Formula & Symmetry & Case & Functional & Remark & Result \\
\hline
amorphous sp²-bonded BN & - & reaction B-N + NH3 → B-NH2 + H-N of one molecule with one B-N bond, at one 1.46 Å bond picked as typical, with the attacked B bonded to 3 N, and the leaving N to 3 B at angles of 106° and 128° to the bond & r2SCAN+rVV10 & the glass is a bond-switching model; other bonds change too; the highest of 2 saddles & ZPE correction to the TS energy (relative to the gas-phase molecule and the empty glass) 0.06 eV \\
N_O in amorphous In-Ga-Zn-O (In:Ga:Zn = 3:2:1) & - & at an O site originally bonded to Ga at 1.89 Å, Zn at 1.94 Å, In at 2.18 Å, In at 2.49 Å, Fermi level at the conduction band minimum, against ½N2 and ½O2 & HSE06 hybrid DFT & a learned potential made the glass; not checked against measurements, and a related check on crystals missed; a single hole may be bound too weakly; one site in one model & formation energy in charge state 0 4.79 eV \\
a free-standing (010) film of 6 cation layers cut from polar orthorhombic (Pca21) ZrO2 & - & polar axis c, with 1 × (O replaced by NH) on each face per 27 Å² cell & HSE06 on r2SCAN+rVV10 geometries & not checked against measurements; sensitive to the arrangement of H; the k-mesh can miss a band edge & ionisation energy I (mean of top and bottom faces) 6.25 eV; χ (mean of both faces) 2.47 eV; calculated band gap (counting any surface states) 3.8 eV \\
dissociative electron attachment to gas-phase GeH3Br yielding Br⁻ and GeH3 & - & - & CCSD(T)//ωB97X-D3(BJ) & not checked against measurements & thermochemical threshold Eth(0 K) 0.21 eV \\
gas-phase dissociative ionization e⁻ + Mn(MeCp)(CO)2 → Mn(CO)2 + MeCp⁺ + 2 e⁻ & - & - & B2GP-PLYP-D3(BJ)//ωB97X-D3(BJ) & not checked against measurements; a ground state's spin is unsure; spin-contaminated & thermochemical threshold Eth(0 K) 11.68 eV \\
fluorine-on-oxygen substitutional defect in InGaZnO4 (amorphous, low density, 4.75 g/cm³) & - & at an O site originally bonded to Ga at 1.84 Å, Ga at 2.02 Å, In at 2.25 Å, Zn at 2.35 Å & HSE06 hybrid DFT & a learned potential made the glass; not checked against measurements; one site in one model & energy change on filling the oxygen vacancy from ½F2 (charge 0 before and +1 after, Fermi level at the conduction band edge, negative if favourable) -4.67 eV \\
gaseous Ga(tBu)3 & - & name: tris(tert-butyl)gallium & ωB97M-V//ωB97X-D3(BJ) & not checked against measurements & IP_ad 7.25 eV; EA_ad 0.27 eV; anion vertical detachment energy 0.91 eV \\
ordered Hf0.5Zr0.5O2 & Pc & Al-for-Zr substitution, polar orthorhombic phase, Hf and Zr in alternate (001) planes, charge +1, spin 1, about C1 symmetry, nucleus: Zr with 7 O at 2.00 to 2.51 Å, 2.51 Å from the atom with the most spin & r2SCAN on HSE06 geometries & a lower, rearranged state exists; the isotropic part is numerically unsure by about 3 MHz; the isotropic part lacks core polarization; in a test radical the isotropic part was over 25% off the all-electron value & a_iso(⁹¹Zr) 2.60 MHz \\